{"compound": "radium palladium oxide RaPdO2", "space_group": "Cmcm", "system": "neutral O vacancy, 32-atom cell, μi = μi(pure element)", "method": "DFT (r2SCAN)", "E_f [eV]": 2.8}
{"compound": "Zr4CO", "space_group": "Pnc2", "system": "neutral native Zr interstitial, 24-atom cell, μi = μi(pure element)", "method": "DFT (r2SCAN)", "E_f [eV]": 5.1}
{"compound": "wurtz-stannite Ag2CdSnS4", "system": "Zn substitutional on Ag, 1 of 8 replaced", "method": "DFT (r2SCAN)", "lattice parameter a [Å]": 8.146, "unit-cell edge length b [Å]": 7.149, "unit-cell edge length c [Å]": 6.743, "mean dopant-site bond length (CN = 4) [Å]": 2.372, "change in cell volume per atom [%]": -0.211}
{"compound": "Bi2InSbTe6", "space_group": "Imm2", "system": "(010) surface plane, 6.3 Å thin film", "method": "MACE-MPA-0 (machine-learned potential)", "E_surf [J/m²]": 0.1}
{"compound": "intermetallic Ti2NiZn5", "space_group": "I4/mmm", "system": "(100) surface plane, 7.7 Å thin film", "method": "DFT-PBEsol", "mean nearest-neighbor separation [Å]": 2.553, "height difference between the highest and lowest nuclei in the film [Å]": 5.832, "shortest interatomic distance [Å]": 2.415}
{"compound": "BaSrMg2Co2Ga4", "space_group": "P4/mmm", "method": "DFT (r2SCAN)", "average DOS within approximately ±0.4 eV of the Fermi level [states/eV per atom]": 0.539}
{"compound": "ordered LaSi0.5Ge0.5", "space_group": "P21/m", "method": "vdW-DF-C09", "average DOS within approximately ±0.4 eV of the Fermi level [states/eV per atom]": 0.796}
{"compound": "scandium palladium germanide Sc2Pd2Ge3", "space_group": "Cmcm", "method": "PET-MAD-S 1.6 (machine-learned potential)", "K0 [GPa]": 109}